DFT results

DD-RSH-CAM run on ZnCd7Te8 (F-43m, No. 216), interstitial H finished: transition level ε(+1/-1) measured from the VBM = 1.37 eV, transition level ε(+1/-1) measured down from the CBM = 0.64 eV
HSE run on (001) K2OHBr surface (P2_1/m, No. 11), K termination above Br, from the bulk band edges finished: CBM depth below vacuum = 0.3 eV
r2SCAN+rVV10 run on (100) Cd5TeS4 surface (I-4m2, No. 119), Cd5TeS4 termination above Cd5TeS4 finished: energy of occupied surface states above the valence band maximum = 0.17 eV, mean in-plane tensile surface stress = 0.2 N/m
r²SCAN run on Ti4TaN4 (I4/m), (001) surface, ending in Ti4TaN4 over Ti4TaN4 finished: surface energy γ = 1.6 J/m²
r²SCAN run on V2Zr2C3 (C2/m, No. 12) finished: nearest-neighbour bond length d(V–C) = 2.01 Å, nearest-neighbour bond length d(Zr–C) = 2.29 Å
r²SCAN run on zircon-type ZrSiO4, N atom occupying an O lattice site (remark: N_O(+5) can rearrange into a lower defect; N_O(+5) may not be converged; the host may rearrange around N_O(+4); the host may rearrange around N_O(+5)) finished: transition level ε(+5/+4) measured from the VBM = -0.11 eV
r2SCAN+rVV10 with HSE06 band edges run on NaCl-type SrSe, Na atom occupying a Sr lattice site (remark: further charges may be stable) finished: zero-phonon line energy E_ZPL for capture of an electron by the defect with charge 0 = 2.67 eV, Franck–Condon relaxation energy on electron trapping by the 0 charge state = 0.37 eV, average phonon energy ⟨ħω⟩ for electron trapping at a defect of charge 0 = 20 meV, lower limit on the Huang–Rhys factor for electron capture by a center of charge 0 = 18.6, classical barrier for nonradiative electron capture in the 0 charge state = 3.61 eV, emission peak energy for radiative electron capture in charge state 0 = 2.30 eV
r2SCAN with HSE06 band edges run on Sr2MgWO6 (I4/m), Nd on Sr's site, in the growth that favours it most (remark: further charges may be stable) finished: formation energy with the Fermi level at midgap = -1.18 eV
r²SCAN run on (110) AlNa3P2 surface (Ibam, No. 72), a half layer of Na termination above Na, from the bulk band edges finished: ionization potential (IP) = 2.5 eV
r2SCAN+rVV10 run on (0001) Mo2SeS3 surface (P-6m2, No. 187), S termination above Mo, S, S, Mo, S and Se, from the bulk band edges finished: CBM depth below vacuum = 4.6 eV
HSE run on monoclinic ZrO2 (P21/c), vacancy of O next to interstitial H finished: pairing energy (> 0 is attractive) for (Vac_O-H_i)^+3 from Vac_O^+2 + H_i^+1 = -0.18 eV, pairing energy (> 0 is attractive) for (Vac_O-H_i)^-1 from Vac_O^0 + H_i^-1 = 0.77 eV, pairing energy (> 0 is attractive) for (Vac_O-H_i)^-2 from Vac_O^-1 + H_i^-1 = 0.67 eV
r2SCAN+rVV10 run on InSbS (C2/m), (100) surface, ending in S over Sb finished: S surface-atom displacement along the outward normal, referenced to the slab center = 0.00 Å
r²SCAN run on half-Heusler TiIrSb (F-43m), (110) surface, ending in TiIrSb over TiIrSb finished: Ti surface-atom displacement along the outward normal, referenced to the slab center = -0.16 Å, Ir surface-atom displacement along the outward normal, referenced to the slab center = -0.20 Å, Sb surface-atom displacement along the outward normal, referenced to the slab center = 0.23 Å
r2SCAN with HSE06 band edges run on SrAs2O6 (P-31m, No. 162), N atom occupying an O lattice site finished: unpaired electron number in the q = +1 state = 2, unpaired electron number in the q = 0 state = 1, unpaired electron number in the q = -1 state = 0.00
r2SCAN+rVV10 run on Sn3GeTe4 (R3m, No. 160), neutral Te vacancy defect, Wyck. 9b, frac. coords. 0.16 0.84 0.52, Te-rich environment finished: formation energy = 2.0 eV
r2SCAN with HSE06 band edges run on HgCuAgGeS4 (I-4, No. 82), Al atom occupying a Ge lattice site, in the growth environment that most promotes this defect finished: formation energy with the Fermi level at midgap = 0.67 eV